Computed values

- HfSeTe in P-3m1, sheet, 1 layer: r2SCAN+D3(BJ) E_vac − E_VBM 4.96 eV
- SrCaMgP2, (110)-oriented film, about 8 Å thick, orientation given in the ordered crystal's axes, with mercury in place of the outermost calcium: MGGAC E_vac − E_VBM 4.12 eV
- KInSe(110) in Cmcm, thickness t = 11.8 Å: hybrid DFT (HSE06) E_vac − E_VBM 4.07 eV
- PtTeSe4, neutral vacancy on the Se sublattice (V_Se) (next to 1 Pt and 2 Te) in a sheet, 36-atom supercell: HSEsol E_vac − E_VBM 5.62 eV
- Cs2LaAgI6(10-10) in P-3m1, thickness t = 21.7 Å: DFT (PBEsol) E_vac − E_VBM 5.09 eV
- BeZnS2 in Pmn21, (100) surface, 10.8 Å film: rev-vdW-DF2+U E_vac − E_VBM 6.55 eV
- indium phosphide, (110)-oriented film, approximately 10 Å thick, with Sb on the outermost P sites: hybrid DFT (HSE06) E_vac − E_VBM 4.63 eV
- Mo4S5Se2Te, freestanding sheet: DFT (PBEsol) (remark: doubtful) E_vac − E_VBM 5.34 eV